Simulation summary

formula & functional & remark & Eth (thermochemical, 0 K) [eV] \\
\hline
gas-phase dissociative ionization e⁻ + BMe2(NHMe) → BMe(NHMe) + CH3⁺ + 2 e⁻ & ωB97M-V//ωB97X-D3(BJ) & not checked against measurements & 14.20 \\
gas-phase dissociative ionization e⁻ + TaCl3(NMe2) → TaCl2(NMe2)⁺ + Cl + 2 e⁻ & ωB97M-V//ωB97X-D3(BJ) & not checked against measurements & 11.12 \\